| Formula | Space group | Case | Method | Result |
|---|---|---|---|---|
| LiSeAsS | Pm | - | revPBE0 | median optical excitation energy 2.153 eV |
| Pd3CuAgSb | Pmmm | superlattice, 1/1 stacking | DFT-r2SCAN | density 10.75 g cm⁻³; mean nearest-neighbor separation 2.730 Å; lattice constant a 3.807 Å; lattice parameter b 4.117 Å; unit-cell parameter c 12.07 Å; average distance from Ag to its 12 nearest neighbors 2.826 Å |